First-principles data

compound	system	functional	remark	result
amorphous SiO2 bearing 4.1 OH groups per square nanometer	N atom (in C4H12NSi; bonded to H, C and Si; accepting an H bond from O) of the adsorbed product of the step O-H* + SiH2(NHtBu)2 → O-SiH2(NHtBu)* + tBuNH2, coverage 0.69 per nm²	PBEsol ΔSCF on r2SCAN+rVV10 geometries	not checked against measurements; one small patch, and a learned potential made the glass; the surface is metastable, as it has a lower form; the product may have lower forms	core-level N 1s binding-energy shift (relative to N bonded to H, C and Si in gaseous SiH2(NHtBu)2) 0.69 eV
amorphous InGaZnO4 (cooled at 270 K/ps)	Zn atom (bonded to 5 O at 1.92 to 2.30 Å), defect-free, quenched sample 4	r2SCAN with semicore states	such values missed their lab check; a learned potential made the glass	quadrupole coupling C_Q of ⁶⁷Zn -31.7 MHz
amorphous HfO2 surface bearing 6.7 OH groups per nm²	reaction [C4H9S]* + MoCl5 → Cl* + [C4H9S]MoCl4 at a full inhibitor layer of butanethiol (bound by BuSH + OH* → C4H9S* + H2O; 3.3 per nm²), 1.19 nm² cell	optB88-vdW//r2SCAN+rVV10	not checked against measurements; in the adsorbed product the ligand only bridges to the surface; one patch of a glass that a learned potential made	reaction energy (from the separated reactants to the adsorbed products) -1.82 eV